DFT results

| Compound | experimental value | Theory | Formation energy [eV/atom] |
|---|---|---|---|
| KCl | formation enthalpy = -104.4 kcal/mol (NaCl type, 298 K) | r2SCAN+rVV10 | -2.3 |